Simulation summary

DFT-r2SCAN gives monoclinic TmTi31C32 (C2/m) (remark: 4f moments left out) a magnetization M of 0.00 μ_B/atom.